Calculated properties

Q: What does GW (G₀W₀@HSE06) give for PdSeBr (No. 12)?
A: The calculated VBM–CBM gap is 2.06 eV.